Calculated properties

Compound	Symmetry	Theory	Remark	Magnetic moment [μ_B/atom]
GdSI	Pmmn, orthorhombic	HSE06+D3(BJ)	-	2.33
PdNi2RhO6	R3, rhombohedral	DFT-HSE06	doubtful	0.30
Fe2Co2Ni	I4mm, tetragonal	vdW-DF-cx	-	1.71
CaCoF4	I41/a, tetragonal	r2SCAN+rVV10	-	0.50